CsNi$_{2}$F$_{6}$ in I4$_{1}$/amd, #141
functional: HSE06
remark: doubtful: the run may have ended in a false, metastable or unconverged electronic or spin state
D(E) averaged from about 0.4 eV below to about 0.4 eV above E$_{F}$: 0.130 states/eV per atom
maximum local spin moment: 1.474 Bohr magnetons

MgMoPd6 in P4/mmm
functional: r²SCAN
D(E) averaged from about 0.4 eV below to about 0.4 eV above E$_{F}$: 0.542 states/eV per atom

Hf$_{4}$AlC$_{2}$Se in P-6m2, #187
functional: r²SCAN
D(E) averaged from about 0.4 eV below to about 0.4 eV above E$_{F}$: 0.227 states/eV per atom

HfZr$_{2}$Se$_{3}$Te$_{3}$ in P3m1, #156, neutral Zr-site vacancy (next to 3 Se and 3 Te), 36-atom cell
functional: r²SCAN
D(E) averaged from about 0.4 eV below to about 0.4 eV above E$_{F}$: 0.215 states/eV per atom